Formula, Space group, Theory, Ge-projected mean phonon frequency [cm-1], Se-projected mean phonon frequency [cm-1], S-projected mean phonon frequency [cm-1]
Ge2SeS, Pmc21, r2SCAN+rVV10, 133, 139, 224